compound & symmetry & system & theory & V/N [Å^3/atom] \\
\hline
monoclinic FeNbTi$_{3}$ & C2/m, No. 12 & pressurized to 8 GPa & DFT (PBEsol) & 14.3 \\